Calculated properties

1. orthorhombic Sc₃Au₄Ge₂Si₂ (Immm, #71): r²SCAN per-atom electron population of the occupied Sc(3d) states 1.9, band center ε_3d − EF of occupied Sc states -2.37 eV, per-atom electron population of the occupied Au(5d) states 9.6, band center ε_5d − EF of occupied Au states -5.98 eV, per-atom electron population of the occupied Ge(4s) states 1.4, band center ε_4s − EF of occupied Ge states -9.53 eV